The mean spectrum of 8 random O atoms in amorphous phase of InGaZnO4 (3 K/ps quench) (defect-free, quenched sample 6, 1 eV broadening, energy scale calibrated to ZnO's measured peak) was studied in r2SCAN with half a core hole (remark: such values missed their lab check; a learned potential made the glass), where its onset of the O K-edge absorption (where the cross-section reaches 0.25 Mb) equals 531.94 eV, its centroid of the O K-edge absorption (over 528 to 548 eV) equals 538.79 eV and its peak energy of the O K-edge absorption (the only peak) equals 537.6 eV. Within LAK with a full core hole on r2SCAN geometries, an O atom (neighbours Ga at 1.85 Å (which has 4 O), Zn at 2.02 Å (4 O), Ga at 2.15 Å (6 O), In at 2.17 Å (5 O); 3.77 Å from the defect) at an O vacancy (charge +2; the missing O was bonded to 1 In, 2 Ga and 1 Zn; nearest metals In at 2.0 Å, Ga at 2.0 Å, Zn at 2.2 Å, Ga at 2.4 Å and Ga at 3.4 Å) in amorphous mixed oxide of indium, gallium and zinc in the atomic proportions 2:3:1 (1 eV broadening, energy scale calibrated to ZnO's measured peak) (remark: such values missed their lab check; a learned potential made the glass; includes a lasting rearrangement of the glass) is found to have an onset of the O K-edge absorption (where the cross-section reaches 0.25 Mb) of 532.53 eV, a centroid of the O K-edge absorption (over 528 to 548 eV) of 538.53 eV, a peak energy of the O K-edge absorption (1st of 2 peaks) of 534.5 eV and a peak energy of the O K-edge absorption (2nd of 2 peaks) of 543.1 eV. Within r2SCAN with a full core hole, an O atom (of a hydroxyl; neighbours Ga at 1.89 Å (which has 4 O), Zn at 2.01 Å (4 O), Zn at 2.25 Å (4 O); H at 1.011 Å; 1.01 Å from the defect) at interstitial H (charge +1; as a hydroxyl; nearest metals Ga at 2.3 Å, Zn at 2.4 Å, Zn at 2.5 Å, Ga at 2.7 Å and Ga at 2.8 Å) in a-Ga-Zn-O (cation ratio Ga:Zn = 1:1) (1 eV broadening, energy scale calibrated to ZnO's measured peak) (remark: such values missed their lab check; a learned potential made the glass) is found to have an onset of the O K-edge absorption (where the cross-section reaches 0.25 Mb) of 534.06 eV, a centroid of the O K-edge absorption (over 528 to 548 eV) of 539.53 eV and a peak energy of the O K-edge absorption (the only peak) of 539.5 eV. An O atom (neighbours Ga at 1.84 Å (which has 4 O), Zn at 1.87 Å (4 O), In at 2.19 Å (6 O); 2.65 Å from the defect) at an O vacancy (charge +2; the missing O was bonded to 2 In and 1 Zn; nearest metals In at 2.3 Å, In at 2.5 Å, Zn at 2.8 Å, Ga at 2.9 Å and Ga at 3.0 Å) in amorphous mixed oxide of indium, gallium and zinc in the atomic proportions 2:1:3 (1 eV broadening, energy scale calibrated to ZnO's measured peak) was studied in r2SCAN with half a core hole (remark: such values missed their lab check; a learned potential made the glass), where its onset of the O K-edge absorption (where the cross-section reaches 0.25 Mb) equals 531.81 eV, its centroid of the O K-edge absorption (over 528 to 548 eV) equals 538.77 eV, its peak energy of the O K-edge absorption (1st of 3 peaks) equals 534.2 eV, its peak energy of the O K-edge absorption (2nd of 3 peaks) equals 536.6 eV and its peak energy of the O K-edge absorption (3rd of 3 peaks) equals 544.9 eV. Within LAK with a full core hole on r2SCAN geometries, an O atom (neighbours Ga at 1.88 Å (which has 4 O), Zn at 2.03 Å (4 O), Zn at 2.03 Å (4 O), In at 2.14 Å (6 O)) in amorphous mixed oxide of indium, gallium and zinc in the atomic proportions 1:4:1 (defect-free, quenched sample 1, 1 eV broadening, energy scale calibrated to ZnO's measured peak) (remark: such values missed their lab check; a learned potential made the glass) is found to have an onset of the O K-edge absorption (where the cross-section reaches 0.25 Mb) of 532.47 eV, a centroid of the O K-edge absorption (over 528 to 548 eV) of 538.85 eV, a peak energy of the O K-edge absorption (1st of 2 peaks) of 533.9 eV and a peak energy of the O K-edge absorption (2nd of 2 peaks) of 536.6 eV. An O atom (neighbours Zn at 1.92 Å (which has 4 O), In at 2.04 Å (4 O), In at 2.07 Å (5 O)) in a-In-Zn-O (cation ratio In:Zn = 5:1) (defect-free, quenched sample 4, 1 eV broadening, energy scale calibrated to ZnO's measured peak) was studied in LAK with a full core hole on r2SCAN geometries (remark: such values missed their lab check; a learned potential made the glass), where its onset of the O K-edge absorption (where the cross-section reaches 0.25 Mb) equals 531.42 eV, its centroid of the O K-edge absorption (over 528 to 548 eV) equals 538.60 eV, its peak energy of the O K-edge absorption (1st of 4 peaks) equals 533.2 eV, its peak energy of the O K-edge absorption (2nd of 4 peaks) equals 537.0 eV, its peak energy of the O K-edge absorption (3rd of 4 peaks) equals 543.5 eV and its peak energy of the O K-edge absorption (4th of 4 peaks) equals 546.7 eV. Within LAK with a full core hole on r2SCAN geometries, an O atom (neighbours Ga at 1.82 Å (which has 4 O), Ga at 2.07 Å (6 O), In at 2.12 Å (6 O)) in a-In-Ga-O (cation ratio In:Ga = 1:2) (defect-free, quenched sample 2, 1 eV broadening, energy scale calibrated to ZnO's measured peak) (remark: such values missed their lab check; a learned potential made the glass) is found to have an onset of the O K-edge absorption (where the cross-section reaches 0.25 Mb) of 531.89 eV, a centroid of the O K-edge absorption (over 528 to 548 eV) of 538.47 eV, a peak energy of the O K-edge absorption (1st of 3 peaks) of 533.4 eV, a peak energy of the O K-edge absorption (2nd of 3 peaks) of 535.6 eV and a peak energy of the O K-edge absorption (3rd of 3 peaks) of 540.1 eV. Within r2SCAN with half a core hole, an O atom (neighbours Ga at 1.93 Å (which has 3 O), Zn at 2.06 Å (5 O), In at 2.11 Å (6 O), In at 2.30 Å (6 O); 3.07 Å from the defect) at an O vacancy (charge 0; the missing O was bonded to 1 In, 1 Ga and 1 Zn; nearest metals Ga at 1.7 Å, Zn at 1.9 Å, In at 2.4 Å, Zn at 3.0 Å and Zn at 3.5 Å) in amorphous In-Ga-Zn oxide (In:Ga:Zn = 4:2:3) (1 eV broadening, energy scale calibrated to ZnO's measured peak) (remark: such values missed their lab check; a learned potential made the glass) is found to have an onset of the O K-edge absorption (where the cross-section reaches 0.25 Mb) of 531.87 eV, a centroid of the O K-edge absorption (over 528 to 548 eV) of 538.73 eV, a peak energy of the O K-edge absorption (1st of 2 peaks) of 533.7 eV and a peak energy of the O K-edge absorption (2nd of 2 peaks) of 538.8 eV. An O atom (of a hydroxyl; neighbours Ga at 1.86 Å (which has 5 O), In at 2.16 Å (5 O); H at 1.026 Å; 1.03 Å from the defect) at interstitial H (charge +1; as a hydroxyl; nearest metals In at 2.3 Å, Ga at 2.4 Å, Ga at 2.7 Å, In at 3.0 Å and In at 3.2 Å) in a-In-Ga-O (cation ratio In:Ga = 2:1) (1 eV broadening, energy scale calibrated to ZnO's measured peak) was studied in r2SCAN with half a core hole (remark: such values missed their lab check; a learned potential made the glass), where its onset of the O K-edge absorption (where the cross-section reaches 0.25 Mb) equals 533.28 eV, its centroid of the O K-edge absorption (over 528 to 548 eV) equals 540.31 eV, its peak energy of the O K-edge absorption (1st of 3 peaks) equals 534.9 eV, its peak energy of the O K-edge absorption (2nd of 3 peaks) equals 537.0 eV and its peak energy of the O K-edge absorption (3rd of 3 peaks) equals 539.6 eV. An O atom (neighbours Ga at 1.95 Å (which has 4 O), Zn at 1.98 Å (4 O), In at 2.14 Å (5 O), In at 2.27 Å (6 O)) in amorphous mixed oxide of indium, gallium and zinc in the atomic proportions 5:1:6 (defect-free, quenched sample 6, 1 eV broadening, energy scale calibrated to ZnO's measured peak) was studied in LAK with a full core hole on r2SCAN geometries (remark: such values missed their lab check; a learned potential made the glass), where its onset of the O K-edge absorption (where the cross-section reaches 0.25 Mb) equals 532.29 eV, its centroid of the O K-edge absorption (over 528 to 548 eV) equals 538.34 eV, its peak energy of the O K-edge absorption (1st of 3 peaks) equals 534.3 eV, its peak energy of the O K-edge absorption (2nd of 3 peaks) equals 538.6 eV and its peak energy of the O K-edge absorption (3rd of 3 peaks) equals 543.1 eV. Within r2SCAN with a full core hole, an O atom (of a hydroxyl; neighbours Zn at 1.89 Å (which has 4 O), Zn at 1.94 Å (4 O), Zn at 2.05 Å (4 O); H at 1.060 Å; 1.06 Å from the defect) at interstitial H (charge +1; as a hydroxyl; nearest metals Zn at 2.4 Å, Zn at 2.4 Å, Zn at 2.5 Å, Zn at 2.6 Å and In at 2.6 Å) in a-In-Zn-O (cation ratio In:Zn = 1:2) (1 eV broadening, energy scale calibrated to ZnO's measured peak) (remark: such values missed their lab check; a learned potential made the glass) is found to have an onset of the O K-edge absorption (where the cross-section reaches 0.25 Mb) of 533.47 eV, a centroid of the O K-edge absorption (over 528 to 548 eV) of 539.97 eV, a peak energy of the O K-edge absorption (1st of 3 peaks) of 538.0 eV, a peak energy of the O K-edge absorption (2nd of 3 peaks) of 540.1 eV and a peak energy of the O K-edge absorption (3rd of 3 peaks) of 546.6 eV. Within LAK with a full core hole on r2SCAN geometries, the mean spectrum of 8 random O atoms in a-In-Zn-O (cation ratio In:Zn = 1:3) (defect-free, quenched sample 5, 1 eV broadening, energy scale calibrated to ZnO's measured peak) (remark: such values missed their lab check; a learned potential made the glass) is found to have an onset of the O K-edge absorption (where the cross-section reaches 0.25 Mb) of 531.78 eV, a centroid of the O K-edge absorption (over 528 to 548 eV) of 538.50 eV and a peak energy of the O K-edge absorption (the only peak) of 534.0 eV. An O atom (neighbours Ga at 1.86 Å (which has 4 O), Zn at 2.03 Å (4 O), Zn at 2.11 Å (4 O), In at 2.27 Å (6 O)) in amorphous mixed oxide of indium, gallium and zinc in the atomic proportions 1:3:2 (defect-free, quenched sample 8, 1 eV broadening, energy scale calibrated to ZnO's measured peak) was studied in LAK with a full core hole on r2SCAN geometries (remark: such values missed their lab check; a learned potential made the glass), where its onset of the O K-edge absorption (where the cross-section reaches 0.25 Mb) equals 532.71 eV, its centroid of the O K-edge absorption (over 528 to 548 eV) equals 538.40 eV, its peak energy of the O K-edge absorption (1st of 2 peaks) equals 534.6 eV and its peak energy of the O K-edge absorption (2nd of 2 peaks) equals 545.5 eV. An O atom (neighbours Ga at 1.83 Å (which has 4 O), Ga at 1.95 Å (5 O), Ga at 2.00 Å (4 O), In at 2.62 Å (6 O)) in a-In-Ga-O (cation ratio In:Ga = 1:5) (defect-free, quenched sample 5, 1 eV broadening, energy scale calibrated to ZnO's measured peak) was studied in LAK with a full core hole on r2SCAN geometries (remark: such values missed their lab check; a learned potential made the glass), where its onset of the O K-edge absorption (where the cross-section reaches 0.25 Mb) equals 532.35 eV, its centroid of the O K-edge absorption (over 528 to 548 eV) equals 538.90 eV, its peak energy of the O K-edge absorption (1st of 3 peaks) equals 535.0 eV, its peak energy of the O K-edge absorption (2nd of 3 peaks) equals 540.4 eV and its peak energy of the O K-edge absorption (3rd of 3 peaks) equals 543.1 eV. Within r2SCAN with a full core hole, an O atom (neighbours Zn at 1.94 Å (which has 4 O), Zn at 1.95 Å (4 O), In at 2.08 Å (5 O)) in a-In-Zn-O (cation ratio In:Zn = 2:1) (defect-free, quenched sample 7, 1 eV broadening, energy scale calibrated to ZnO's measured peak) (remark: such values missed their lab check; a learned potential made the glass) is found to have an onset of the O K-edge absorption (where the cross-section reaches 0.25 Mb) of 531.30 eV, a centroid of the O K-edge absorption (over 528 to 548 eV) of 538.46 eV, a peak energy of the O K-edge absorption (1st of 3 peaks) of 533.7 eV, a peak energy of the O K-edge absorption (2nd of 3 peaks) of 538.4 eV and a peak energy of the O K-edge absorption (3rd of 3 peaks) of 547.3 eV. An O atom (neighbours Ga at 1.86 Å (which has 4 O), Zn at 1.95 Å (4 O), Zn at 1.97 Å (4 O), Zn at 2.20 Å (4 O)) in a-Ga-Zn-O (cation ratio Ga:Zn = 1:2) (defect-free, quenched sample 2, 1 eV broadening, energy scale calibrated to ZnO's measured peak) was studied in r2SCAN with half a core hole (remark: such values missed their lab check; a learned potential made the glass), where its onset of the O K-edge absorption (where the cross-section reaches 0.25 Mb) equals 532.41 eV, its centroid of the O K-edge absorption (over 528 to 548 eV) equals 539.29 eV, its peak energy of the O K-edge absorption (1st of 3 peaks) equals 534.6 eV, its peak energy of the O K-edge absorption (2nd of 3 peaks) equals 536.4 eV and its peak energy of the O K-edge absorption (3rd of 3 peaks) equals 544.3 eV. The mean spectrum of 8 random O atoms in a-Ga-Zn-O (cation ratio Ga:Zn = 5:1) (defect-free, quenched sample 1, 1 eV broadening, energy scale calibrated to ZnO's measured peak) was studied in r2SCAN with a full core hole (remark: such values missed their lab check; a learned potential made the glass), where its onset of the O K-edge absorption (where the cross-section reaches 0.25 Mb) equals 532.74 eV, its centroid of the O K-edge absorption (over 528 to 548 eV) equals 538.81 eV and its peak energy of the O K-edge absorption (the only peak) equals 534.8 eV. Within LAK with a full core hole on r2SCAN geometries, an O atom (neighbours Ga at 1.98 Å (which has 5 O), Zn at 2.00 Å (4 O), In at 2.10 Å (5 O), Zn at 2.13 Å (5 O)) in amorphous mixed oxide of indium, gallium and zinc in the atomic proportions 2:1:2 (defect-free, quenched sample 6, 1 eV broadening, energy scale calibrated to ZnO's measured peak) (remark: such values missed their lab check; a learned potential made the glass) is found to have an onset of the O K-edge absorption (where the cross-section reaches 0.25 Mb) of 531.70 eV, a centroid of the O K-edge absorption (over 528 to 548 eV) of 538.63 eV, a peak energy of the O K-edge absorption (1st of 3 peaks) of 534.8 eV, a peak energy of the O K-edge absorption (2nd of 3 peaks) of 540.4 eV and a peak energy of the O K-edge absorption (3rd of 3 peaks) of 546.2 eV. An O atom (of a hydroxyl; neighbours Ga at 1.91 Å (which has 5 O), Zn at 1.94 Å (4 O); H at 0.975 Å; 0.97 Å from the defect) at interstitial H (charge +1; as a hydroxyl; nearest metals Zn at 2.3 Å, Ga at 2.4 Å, Ga at 2.9 Å, Zn at 3.0 Å and Ga at 3.1 Å) in a-Ga-Zn-O (cation ratio Ga:Zn = 2:1) (1 eV broadening, energy scale calibrated to ZnO's measured peak) was studied in r2SCAN with half a core hole (remark: such values missed their lab check; a learned potential made the glass; includes a lasting rearrangement of the glass), where its onset of the O K-edge absorption (where the cross-section reaches 0.25 Mb) equals 534.14 eV, its centroid of the O K-edge absorption (over 528 to 548 eV) equals 540.55 eV, its peak energy of the O K-edge absorption (1st of 3 peaks) equals 537.3 eV, its peak energy of the O K-edge absorption (2nd of 3 peaks) equals 542.8 eV and its peak energy of the O K-edge absorption (3rd of 3 peaks) equals 546.9 eV. An O atom (neighbours Ga at 1.84 Å (which has 4 O), Zn at 1.90 Å (3 O), Zn at 1.95 Å (4 O); 2.86 Å from the defect) at an O vacancy (charge 0; the missing O was bonded to 4 Zn; nearest metals Zn at 1.6 Å, Zn at 1.7 Å, Zn at 1.7 Å, Zn at 2.0 Å and Zn at 3.1 Å) in a-Ga-Zn-O (cation ratio Ga:Zn = 1:5) (1 eV broadening, energy scale calibrated to ZnO's measured peak) was studied in LAK with a full core hole on r2SCAN geometries (remark: such values missed their lab check; a learned potential made the glass), where its onset of the O K-edge absorption (where the cross-section reaches 0.25 Mb) equals 531.64 eV, its centroid of the O K-edge absorption (over 528 to 548 eV) equals 538.68 eV, its peak energy of the O K-edge absorption (1st of 3 peaks) equals 533.5 eV, its peak energy of the O K-edge absorption (2nd of 3 peaks) equals 536.2 eV and its peak energy of the O K-edge absorption (3rd of 3 peaks) equals 543.0 eV. An O atom (neighbours Ga at 1.82 Å (which has 4 O), Zn at 2.06 Å (4 O), Zn at 2.06 Å (4 O), Zn at 2.07 Å (4 O)) in amorphous mixed oxide of indium, gallium and zinc in the atomic proportions 1:1:2 (defect-free, quenched sample 7, 1 eV broadening, energy scale calibrated to ZnO's measured peak) was studied in r2SCAN with half a core hole (remark: such values missed their lab check; a learned potential made the glass), where its onset of the O K-edge absorption (where the cross-section reaches 0.25 Mb) equals 532.33 eV, its centroid of the O K-edge absorption (over 528 to 548 eV) equals 539.28 eV, its peak energy of the O K-edge absorption (1st of 4 peaks) equals 535.1 eV, its peak energy of the O K-edge absorption (2nd of 4 peaks) equals 539.3 eV, its peak energy of the O K-edge absorption (3rd of 4 peaks) equals 541.2 eV and its peak energy of the O K-edge absorption (4th of 4 peaks) equals 543.6 eV. Within LAK with a full core hole on r2SCAN geometries, an O atom (neighbours In at 2.01 Å (which has 5 O), In at 2.04 Å (5 O), In at 2.22 Å (6 O)) in a-In-Ga-O (cation ratio In:Ga = 1:1) (defect-free, quenched sample 7, 1 eV broadening, energy scale calibrated to ZnO's measured peak) (remark: such values missed their lab check; a learned potential made the glass) is found to have an onset of the O K-edge absorption (where the cross-section reaches 0.25 Mb) of 530.77 eV, a centroid of the O K-edge absorption (over 528 to 548 eV) of 538.52 eV, a peak energy of the O K-edge absorption (1st of 3 peaks) of 532.4 eV, a peak energy of the O K-edge absorption (2nd of 3 peaks) of 538.6 eV and a peak energy of the O K-edge absorption (3rd of 3 peaks) of 544.5 eV. Within r2SCAN with half a core hole, an O atom (neighbours Ga at 1.90 Å (which has 4 O), Ga at 1.93 Å (4 O), Zn at 2.04 Å (4 O), In at 2.33 Å (5 O); 3.16 Å from the defect) at an O vacancy (charge 0; the missing O was bonded to 2 In and 2 Zn; nearest metals In at 1.5 Å, Zn at 1.8 Å, Zn at 2.2 Å, Ga at 3.0 Å and In at 3.1 Å) in amorphous mixed oxide of indium, gallium and zinc in the atomic proportions 1:1:4 (1 eV broadening, energy scale calibrated to ZnO's measured peak) (remark: such values missed their lab check; a learned potential made the glass) is found to have an onset of the O K-edge absorption (where the cross-section reaches 0.25 Mb) of 532.52 eV, a centroid of the O K-edge absorption (over 528 to 548 eV) of 539.09 eV, a peak energy of the O K-edge absorption (1st of 2 peaks) of 535.8 eV and a peak energy of the O K-edge absorption (2nd of 2 peaks) of 540.2 eV. A random O atom in amorphous mixed oxide of indium, gallium and zinc in the atomic proportions 10:1:1 (defect-free) was studied in r2SCAN with half a core hole (remark: such values missed their lab check; a learned potential made the glass), where its onset of the O K-edge absorption (where the cross-section reaches 0.25 Mb, with 1 eV broadening, calibrated to ZnO's measured peak, mean over 56 sites) equals 531.37 eV, its onset of the O K-edge absorption (where the cross-section reaches 0.25 Mb, with 1 eV broadening, calibrated to ZnO's measured peak, lowest of 56 sites) equals 530.70 eV, its onset of the O K-edge absorption (where the cross-section reaches 0.25 Mb, with 1 eV broadening, calibrated to ZnO's measured peak, highest of 56 sites) equals 532.25 eV, its scatter (1σ) of the onset of the O K-edge absorption (over 56 sites) equals 0.39 eV, its onset of the O K-edge absorption (where the cross-section reaches 0.25 Mb, with 1 eV broadening, calibrated to ZnO's measured peak, mean over the 5 sites where it's bonded to 2 In and 1 Ga) equals 531.50 eV and its onset of the O K-edge absorption (where the cross-section reaches 0.25 Mb, with 1 eV broadening, calibrated to ZnO's measured peak, mean over the 3 sites where it's bonded to 2 In and 1 Zn) equals 530.93 eV.